formula & system & theory & remark & result \\
\hline
m-HfO2 (111) slab in vacuum (P21/c, 5 cation layers) & 4 H2O adsorbed on each surface per 49 Å² cell & PBEsol on r²SCAN+rVV10 geometries & not checked against measurements; sensitive to the arrangement of H & absolute difference in E_vac between the top and bottom surfaces 0.00 eV \\
freestanding (10-10)-oriented film of wurtzite ZnO (P63mc, 6 cation layers thick) & 2×1 in-plane cell, uptake of 2 NH3 per face per 34 Å² & LDA on r²SCAN+rVV10 geometries & not checked against measurements; sensitive to the arrangement of H & absolute difference in E_vac between the top and bottom surfaces 0.01 eV \\
freestanding (100)-oriented antipolar Pbca Hf0.5Zr0.5O2 thin film with a thickness of 6 cation layers & indexed with a = 10.0 Å, b = 5.2 Å, c = 5.1 Å, alternating Hf/Zr layers, coverage of 3 H2O per 27 Å² surface cell on each side & r²SCAN+rVV10 & not checked against measurements; some molecules are loosely bound and turn easily; sensitive to the arrangement of H & absolute difference in E_vac between the top and bottom surfaces 1.38 eV; shift in bulk-based ionization potential from the bare-slab value (averaged over both surfaces) -0.66 eV \\
a free-standing (10-10) film of 12 cation layers cut from α (corundum, R-3c) Al2O3 & indexed on a 4.8 × 4.8 × 13.0 Å cell, with 9 H2O taken up on each face per 62 Å² cell & LDA on r²SCAN+rVV10 geometries & not checked against measurements; some molecules are loosely bound and turn easily; sensitive to the arrangement of H & absolute difference in E_vac between the top and bottom surfaces 0.01 eV \\
substrate-free ZrO2 film 8 cation layers thick, cut parallel to the (110) plane of the tetragonal P42/nmc crystal & hkl in the 3.6 × 3.6 × 5.2 Å cell setting, 2 H2O/26 Å² adsorbed on each face & r²SCAN+rVV10 & not checked against measurements; sensitive to the arrangement of H & absolute difference in E_vac between the top and bottom surfaces 0.00 eV; shift in bulk-based ionization potential from the bare-slab value (averaged over both surfaces) -2.05 eV \\
unsupported (110) nanosheet of 10 cation layers taken from cubic rock-salt MgO (Fm-3m) & 2×2 in-plane cell, uptake of 3 H2O per face per 50 Å² & LDA on r²SCAN+rVV10 geometries & not checked against measurements; sensitive to the arrangement of H & absolute difference in E_vac between the top and bottom surfaces 0.14 eV \\
a free-standing (10-10) film of 6 cation layers cut from wurtzite (P63mc) AlN & 2×1 cell, with 1 H2O taken up on each face per 31 Å² cell & r²SCAN+rVV10 & not checked against measurements; sensitive to the arrangement of H & absolute difference in E_vac between the top and bottom surfaces 0.00 eV; shift in bulk-based ionization potential from the bare-slab value (averaged over both surfaces) -1.50 eV \\
unsupported (100) thin film of β-phase (C2/m) Ga2O3 with a thickness of 6 cation layers & indices based on a 12.2 × 3.0 × 5.8 Å unit cell, 2×1 supercell, coverage of 1 NH3 per 35 Å² on each side & r²SCAN+rVV10 & not checked against measurements; sensitive to the arrangement of H & absolute difference in E_vac between the top and bottom surfaces 0.00 eV; shift in bulk-based ionization potential from the bare-slab value (averaged over both surfaces) -2.64 eV \\
free-standing (01-11) film of 6 cation layers cut from hexagonal (P-3m1) La2O3 & indices based on a 3.9 × 3.9 × 6.1 Å unit cell, 2×1 supercell, coverage of 1 H2O per 55 Å² on each side & r²SCAN on r²SCAN+rVV10 geometries & not checked against measurements; sensitive to the arrangement of H & absolute difference in E_vac between the top and bottom surfaces 0.00 eV \\
self-supporting (112)-cut sheet of tetragonal anatase (I41/amd) TiO2 made up of 6 layers of cations & 1 HCl adsorbed on each surface per 29 Å² cell & LDA on r²SCAN+rVV10 geometries & not checked against measurements; sensitive to the arrangement of H & absolute difference in E_vac between the top and bottom surfaces 0.01 eV \\